ZnO(0001) (wurtzite, hydroxylated, 5.6 bridging OH/nm²), surface Zn atom (bonded to 3 O, and to N of the adsorbate; 1.1 Å below the adsorbate-free surface's top heavy atom) beside the adsorbed product of the step O-H* + In(NMe2)3 → O-In(NMe2)2* + HNMe2, θ = 0.92 nm⁻² / r2SCAN on r2SCAN+rVV10 geometries (remark: the slab has an unscreened polarization field; the product may have lower forms) / ground-state q_Bader(Zn): 1.24 e